{"compound": "WNiP", "space_group": "P-62m, No. 189", "system": "neutral W vacancy (V_W), W-rich", "method": "r2SCAN", "unrelaxed defect formation energy [eV]": -0.51, "change in total magnetic moment [μB]": 0.0}